Computed values

Crystal & Space group & Case & Functional & Remark & Result \\
\hline
V11Mo & Immm & +1.5% uniaxial strain along [010] & r2SCAN meta-GGA & - & cell length a 4.194 Å; unit cell dimension b 6.081 Å; c 12.71 Å; ρ 6.725 g/cc; nearest-neighbor distance averaged over all atoms 2.565 Å; shortest center-to-vertex distance in the V coordination polyhedron 2.543 Å \\
rhombohedral Cu3In2Sn3 & R-3m & - & HSE06 hybrid DFT & doubtful: it relaxed to a cell whose proportions differ from the given one's by over 8% & B0 62 GPa \\
orthorhombic In2Al2AsSb3 & Fmm2 & - & DFT (PBEsol) & - & electron band mass 0.04 mₑ \\
tetragonal URuGa5 & P4/mmm & - & GAM & not the ground state & density of electronic states g(E) within roughly 0.2 eV on either side of the Fermi level 0.943 states/eV per atom; spin polarization near the Fermi level 49.70 %; largest single-site spin moment (m_max) 2.366 Bohr magnetons \\
Mg2CdY3Cu3 & Amm2 & -2.25% biaxial strain in the (001) plane, other dimensions held & DFT (PBEsol) & - & density of electronic states g(E) within roughly 0.2 eV on either side of the Fermi level 0.776 states/eV per atom; strain energy Es 10.91 meV per atom; average in-plane stress (σxx + σyy)/2 (tensile > 0) -3.970 GPa \\
orthorhombic Sr4AuCu3 & Pmm2 & same cell size and shape as Ca4AuCu3 & DFT (PBEsol) & - & density of electronic states g(E) within roughly 0.2 eV on either side of the Fermi level 0.546 states/eV per atom \\
cubic Ni3Sn & Pm-3m & same cell size and shape as Ni3Fe & SevenNet-l3i5 (machine-learned potential) & - & polycrystalline shear modulus in the Voigt-Reuss-Hill approximation 99.78 GPa; Hill Young's modulus EH 274.6 GPa; stiffness matrix element C11 444.9 GPa; stiffness matrix element C12 331.7 GPa; stiffness matrix element C44 145.8 GPa; Poisson's ratio νH in the Hill approximation 0.376 \\
monoclinic Sc2Fe7 & C2/m & - & DFT (PBEsol) & - & magnetization M 1.5 Bohr magnetons per atom \\
monoclinic CoPd2IrGe8 & C2 & - & PET-OMat-S (machine-learned potential) & - & lowest zone-center optical phonon frequency (negative if imaginary) 63.99 cm^-1 \\
orthorhombic Os2Fe4GaSn & Amm2 & +2.4% biaxial strain parallel to (010), zero out-of-plane strain & MACE-MPA-0 (machine-learned potential) & - & strain energy Es 14.96 meV per atom; average in-plane stress (σxx + σyy)/2 (tensile > 0) 6.929 GPa \\
rhombohedral CaScS2 & R-3m & - & HSE06 hybrid DFT & - & V/N 20 Å3/atom \\
HfRu3C & Pm-3m & -0.8% biaxial strain in the (110) plane & r2SCAN meta-GGA & - & ρ 12.39 g/cc; nearest-neighbor distance averaged over all atoms 2.186 Å; shortest center-to-vertex distance in the Hf coordination polyhedron 2.847 Å; maximum first-shell bond length around hafnium 2.886 Å; lattice strain perpendicular to the (110) planes 0.556 % \\
tetragonal Hg4Ag & I4/m & - & r2SCAN meta-GGA & - & V/N 23 Å3/atom \\
orthorhombic Ti2BN & Cmcm & - & r2SCAN meta-GGA & - & cell length a 3.143 Å; unit cell dimension b 17.12 Å; c 3.012 Å; ρ 4.939 g/cc; nearest-neighbor distance averaged over all atoms 1.957 Å; shortest center-to-vertex distance in the Ti coordination polyhedron 2.005 Å \\
cubic EuAg4Sn & F-43m & - & PET-OMat-S (machine-learned potential) & - & ΔEf -0.3 eV per atom \\
rhombohedral LiYTi2O6 & R3 & +1% axial strain along [11-20] at fixed cross-section & PET-MAD-S 1.6 (machine-learned potential) & - & strain energy Es 0.907 meV per atom; uniaxial stress (tension positive) 2.575 GPa \\
triclinic Ir8Te5S7 & P1 & under biaxial strain of +1.2% in the (001) plane & HSE06 hybrid DFT & - & calculated Eg 0.5 eV \\
trigonal NiAgB2F8 & P-3m1 & - & vdW-DF-C09 & doubtful: it includes the strain energy of another functional's geometry & ΔEf -2.2 eV per atom \\
LaRuN2 & P3121 & - & MACE-MPA-0 (machine-learned potential) & - & stiffness matrix element C44 36.17 GPa; Poisson's ratio νH in the Hill approximation 0.348; vL (polycrystal) 4.338 km/s; transverse acoustic velocity vT in polycrystalline form 2.092 km/s; Debye temperature from elastic wave velocities 280.6 K \\
hexagonal VCrGaC & P63mc & - & r²SCAN+rVV10 & - & ΔEf -0.3 eV per atom \\
trigonal Cu6Hf2TaAs6 & P-31m & - & r2SCAN meta-GGA & - & V/N 17 Å3/atom \\
triclinic C6H8B2Te4 & P-1 & under an applied pressure of 1 GPa & DFT-LDA & - & electron band mass 1.16 mₑ \\
monoclinic CuGeF4 & C2/c & - & DFT (PBEsol) & doubtful: the gap is so narrow that the bands may be crossed or inverted & calculated Eg 0.0 eV \\
LiHfRh4Zn2 & P4/mmm & - & PBEsol+DMFT & - & largest lasting magnetic moment of any d shell in the paramagnetic regime 0.045 Bohr magnetons; highest instantaneous on-site magnetic moment of the d electrons 1.116 Bohr magnetons; quasiparticle mass renormalization 1.103 \\